| Compound | Symmetry | System | Functional | Result |
|---|---|---|---|---|
| AlCl₃ | C2/c | at 2 GPa | HSE06+D3(BJ) | calculated band-gap energy 5.63 eV |
| MnCrF₅ | C2/c | - | AK13 | magnetic moment per atom 1.14 μ_B/atom |